First-principles data

| Formula | System | Method | Result |
|---|---|---|---|
| solid Zr(C8H13O3)2(OiPr)2 (C8H13O3 has SMILES CC([O-])=CC(=O)OC(C)(C)C) | molecular crystal in C2/c with Z = 2 in the primitive cell, ordered approximant of a disordered structure | rev-vdW-DF2 | average Zr–O bond length 2.104 Å; smallest intermolecular H–H separation 2.21 Å; shortest intermolecular C···H distance 2.80 Å; shortest intermolecular O···H distance 2.63 Å |
| solid Zr(C9H18NO)3(NMe2) (C9H18NO has SMILES CC(C)(C)N=C([O-])C(C)(C)C) | molecular crystal in P21/c with Z = 4 in the primitive cell, ordered approximant of a disordered structure | rev-vdW-DF2 | average Zr–O bond length 2.120 Å; average Zr–N bond length 2.235 Å; smallest intermolecular H–H separation 2.15 Å; shortest intermolecular C···H distance 2.82 Å; smallest intermolecular C–C separation 3.49 Å |